Computed values

[DFT-r2SCAN] ZnGa4ON4 (Imm2), (001) surface: E_surf = 1.89 J m⁻²
[DFT-r2SCAN] ScNb13N (P4/mmm), (110) surface: E_surf = 2.13 J m⁻²
[r2SCAN+U] tricalcium tungstate (Ca3WO6) (Pc, monoclinic), (0 1 2) surface plane (remark: may be polar): E_surf = 1.17 J m⁻²
[DFT-r2SCAN] (01-15)-oriented Ti5CS4 surface (R-3m, rhombohedral): E_surf = 1.68 J m⁻²
[DFT-r2SCAN] (1 0 1)-oriented LiPd3H4 surface (Pbam, orthorhombic): E_surf = 0.92 J m⁻²
[DFT-r2SCAN] Zr4O5N2 (P1), (010) surface: E_surf = 1.28 J m⁻²
[DFT-r2SCAN] Ca5YPbCBiO (Pmmm), (210) surface: E_surf = 1.00 J m⁻²
[DFT-r2SCAN] (1 0 2)-oriented HgGaAlSiAs4 surface (I-4, tetragonal) (remark: may be polar): E_surf = 0.72 J m⁻²
[r2SCAN+rVV10] (0 0 1)-oriented ZnInGeN3 surface (C2221, orthorhombic): E_surf = 2.21 J m⁻²
[DFT-r2SCAN] (1 0 2)-oriented V2Mo3H surface (I-4m2, tetragonal): E_surf = 3.04 J m⁻²
[DFT-r2SCAN] MnCo7 (Fm-3m), (110) surface: E_surf = 2.63 J m⁻²
[DFT-PBEsol] (1 0 0)-oriented NaCl-type dysprosium monoarsenide surface: E_surf = 0.80 J m⁻²